PET-MAD-S 1.6 (machine-learned potential) gives HgK2F6 (Fm-3m) a polycrystalline shear modulus in the Voigt-Reuss-Hill approximation of 9.28 GPa, a Young's modulus (Voigt–Reuss–Hill average) of 24.65 GPa, a C11 of 33.21 GPa, a C12 of 19.30 GPa, a C44 of 11.26 GPa and a ν (Hill average) of 0.328.
BLYP predicts that PtSrO3 (Imma) (remark: doubtful: it includes the strain energy of another functional's geometry) has a ΔHf of -1.70 eV atom⁻¹.